DFT results

r2SCAN gives TaW2 (P4/mmm) a shear modulus μ of 115 GPa and a Young's modulus (Y) of 304 GPa.
r²SCAN+rVV10 gives Ba5Zr2Ti2NbN10 (P4) (wavelength: 1550, thickness: 10) a lowest plasma energy Ep over electric-field directions of 1.16 eV, a plasma frequency anisotropy ωp,mid/ωp,max along the principal axes of 1, a spectral width of the transparent region above the lowest plasmon frequency of 1.41 eV, a R(1550 nm) of 51 %, a −ε1/ε2 at 1550 nm of 0.12 and a CIELAB L* of 56.